Simulation summary

Task: estimate the LDA (VWN) result for a nanosheet of PbGeSe2Te (in the unit cell of PbSnSe2Te) (remark: doubtful: the average over energy may be far from the value at the Fermi level itself, and can even change the other way).
Answer: density of states within about 0.2 eV of the Fermi level 0.683 states/eV per atom